bare Ni(111) substrate, ordered monolayer of the thiol C8H18S (R-SH → RS* + ½ H2, R = octyl) by r²SCAN+rVV10 on rev-vdW-DF2 geometries (remark: this kind of calculation missed its lab check) → packing density with the lowest energy per molecule (out of 3.85, 4.81 and 5.5) 3.85 molecules/nm²
unpassivated (110) face of rutile-structured SnO2, ordered monolayer of the thiol C11H22S (R-SH → RS* + H*, R = undec-10-enyl, H* on a surface anion) by optB88-vdW on rev-vdW-DF2 geometries (remark: this kind of calculation missed its lab check; sensitive to the slab's thickness) → packing density with the lowest energy per molecule (out of 2.33, 3.11 and 4.66) 2.33 molecules/nm²
bare Ta(110) substrate, ordered monolayer of the carboxylic acid C7H5F9O2 (R-COOH → RCOO* + ½ H2, R = 1H,1H,2H,2H-perfluorohexyl) by rev-vdW-DF2 (remark: this kind of calculation missed its lab check; at one density or more, a carboxylate has bent over, and binds through its carbon too) → packing density with the lowest energy per molecule (out of 2.61, 3.26 and 3.72) 3.26 molecules/nm²
bare NiAl(110), ordered monolayer of the amine C12H27N (R-NH2 → RNH2*, R = dodecyl) by BEEF-vdW on rev-vdW-DF2 geometries (remark: this kind of calculation missed its lab check) → packing density with the lowest energy per molecule (out of 3.46 and 4.33) 4.33 molecules/nm²
bare (1-102) surface of α-Al2O3, ordered monolayer of C6H6O (R-OH → RO* + H*, R = phenyl, H* on a surface anion) by optB88-vdW on rev-vdW-DF2 geometries (remark: this kind of calculation missed its lab check) → packing density with the lowest energy per molecule (out of 2.74 and 4.11) 2.74 molecules/nm²